First-principles data

Sn₂Pd₃ (space group #72) | r2SCAN | width of the hyperbolic frequency range 0.00 eV | mean interband ε″ (800–2500 nm) 47
hcp Al | r2SCAN | width of the hyperbolic frequency range 0.00 eV | mean interband ε″ (800–2500 nm) 60
Ca2AgZn16 (space group R3m) | r2SCAN | width of the hyperbolic frequency range 0.00 eV | mean interband ε″ (800–2500 nm) 57
Sn₃Pt₅Ba (space group #63) | r2SCAN | width of the hyperbolic frequency range 0.00 eV | mean interband ε″ (800–2500 nm) 39
GaAgNi₂ (space group #123) | r2SCAN | width of the hyperbolic frequency range 0.00 eV | mean interband ε″ (800–2500 nm) 56
Ni5Pd3 (space group P4/mmm) | r2SCAN | width of the hyperbolic frequency range 0.00 eV | mean interband ε″ (800–2500 nm) 47
Ir3CuGa4 (space group I4/mmm) | r2SCAN | width of the hyperbolic frequency range 0.00 eV | mean interband ε″ (800–2500 nm) 32
Ga₂PtRhLa (space group #129) | r2SCAN | width of the hyperbolic frequency range 0.00 eV | mean interband ε″ (800–2500 nm) 34